According to PBE0-D3(BJ), the gas-phase reaction Si(SiH3)F3 → Si(SiH3)F2 + F has a reactant Si-F distance to the leaving group of 1.582 Å, a total bond order to the leaving ligand (Wiberg-Mayer analysis) of 0.68, a relaxed force constant of the bond that breaks of 555 N/m, a Q$_{Bader}$(L), L = leaving ligand, reactant geometry of -0.85 e and a D$_{e}$ to unrelaxed fragments of 648 kJ mol⁻¹.